First-principles data

| Compound | Space group | Theory | Result | measured |
|---|---|---|---|---|
| HgRh4La | No. 216 | MACE-MPA-0 (machine-learned potential) | Poisson's ratio from the Hill-averaged bulk and shear moduli 0.371; vL (polycrystal) 3.973 km/s; polycrystalline shear wave velocity 1.800 km/s; Debye temperature from elastic constants 228.2 K | - |
| VCsCl6 | No. 216 | GGA-PBEsol | Poisson's ratio from the Hill-averaged bulk and shear moduli 0.352; vL (polycrystal) 1.804 km/s; polycrystalline shear wave velocity 0.862 km/s; Debye temperature from elastic constants 91.27 K | - |
| Ag3SbO4 | P-43n | MACE-MPA-0 (machine-learned potential) | Poisson's ratio from the Hill-averaged bulk and shear moduli 0.444; vL (polycrystal) 3.557 km/s; polycrystalline shear wave velocity 1.129 km/s; Debye temperature from elastic constants 151.9 K | - |
| Cd2Re3Mn3Ge4 | No. 65 | GGA-PBEsol | Poisson's ratio from the Hill-averaged bulk and shear moduli 0.278; vL (polycrystal) 4.920 km/s; polycrystalline shear wave velocity 2.731 km/s; Debye temperature from elastic constants 353.4 K | - |
| fluorite-type magnesium fluoride | - | GGA-PBEsol | Poisson's ratio from the Hill-averaged bulk and shear moduli 0.349 | MgF2 (P42/mnm): Poisson's ratio 0.269 |
| Pb5Co11 | No. 221 | GGA-PBEsol | Poisson's ratio from the Hill-averaged bulk and shear moduli 0.410; vL (polycrystal) 3.696 km/s; polycrystalline shear wave velocity 1.446 km/s; Debye temperature from elastic constants 201.3 K | - |
| InVTi | No. 107 | HSE06 | Poisson's ratio from the Hill-averaged bulk and shear moduli 0.210; vL (polycrystal) 5.588 km/s; polycrystalline shear wave velocity 3.384 km/s; Debye temperature from elastic constants 427.0 K | - |
| CoCaLiH6 | No. 216 | vdW-DF-C09 | Poisson's ratio from the Hill-averaged bulk and shear moduli 0.227; vL (polycrystal) 6.438 km/s; polycrystalline shear wave velocity 3.827 km/s; Debye temperature from elastic constants 623.1 K | - |